| Compound | Symmetry | System | Functional | Result |
|---|---|---|---|---|
| NiAs-type CoSb | P63/mmc | - | HSE06 | electronic density of states near the Fermi level (within about 0.4 eV) 0.485 states/eV per atom |
| cubic NaO₄Ti₂ | Fd3̄m | - | GFN1-xTB (tight binding) | electronic density of states near the Fermi level (within about 0.4 eV) 0.720 states/eV per atom |
| TaReSi | P31m | neutral Si vacancy (9-fold site), 27-atom cell | PBEsol | electronic density of states near the Fermi level (within about 0.4 eV) 0.433 states/eV per atom |
| monoclinic Ge₄Si₄Ti₃W | P2 | Ta_Ti (next to 6 Ge, 4 Si, 2 Ti and 2 W), 1 out of 6 | OFR2 | electronic density of states near the Fermi level (within about 0.4 eV) 0.395 states/eV per atom |
| monoclinic La₂PdPtSi₂ | Pc | - | BEEF-vdW | electronic density of states near the Fermi level (within about 0.4 eV) 0.660 states/eV per atom |
| Cr2GaC MAX phase | P63/mmc | Zr substituting for Ga, 1 in 8 | AM05 | electronic density of states near the Fermi level (within about 0.4 eV) 0.845 states/eV per atom |
| orthorhombic Al₅Cu₂Ni₂Ru | Amm2 | - | PBEsol | electronic density of states near the Fermi level (within about 0.4 eV) 0.306 states/eV per atom; G_H 73.10 GPa; VRH-averaged elastic modulus E 191.3 GPa; ν_H 0.308; longitudinal acoustic velocity (polycrystalline average) 6.418 km/s; polycrystalline shear wave velocity 3.378 km/s |
| D0c AlPt3 | - | Bi replacing Al, substitution level 1/8 | r2SCAN | electronic density of states near the Fermi level (within about 0.4 eV) 0.485 states/eV per atom |
| HfWSi | Pnma | Co substituting for Si, 1 in 8 | SOGGA | electronic density of states near the Fermi level (within about 0.4 eV) 0.481 states/eV per atom |
| orthorhombic IrTa | Pmma | - | mBEEF | electronic density of states near the Fermi level (within about 0.4 eV) 0.742 states/eV per atom |
| monoclinic Ba₂Cu₄Zn₅ | C2/m | Pt_Cu (next to 2 Cu and 4 Zn), doped with 8.33% platinum | r2SCAN | electronic density of states near the Fermi level (within about 0.4 eV) 0.437 states/eV per atom |
| tetragonal O₅Ti₄ | I4/m | C_O (5-fold site), doped with 5% carbon | LDA | electronic density of states near the Fermi level (within about 0.4 eV) 0.415 states/eV per atom |
| rhombohedral AlBi₂Ga | R3m | neutral v_Ga, supercell size: 28 atoms | PBEsol | electronic density of states near the Fermi level (within about 0.4 eV) 0.330 states/eV per atom |
| monoclinic Fe₇MnNi₂Pd₆ | C2 | - | PBEsol | electronic density of states near the Fermi level (within about 0.4 eV) 0.828 states/eV per atom; spin polarization near E_F -42.22 %; highest spin magnetic moment among all atomic sites 3.304 Bohr magnetons |
| tetragonal Fe₃MnN₄ | I4̄2m | neutral Bᵢ, supercell size: 32 atoms | TASK | electronic density of states near the Fermi level (within about 0.4 eV) 0.561 states/eV per atom |
| SrTaIr2Al | I-4m2 | - | HSE06 | electronic density of states near the Fermi level (within about 0.4 eV) 0.538 states/eV per atom |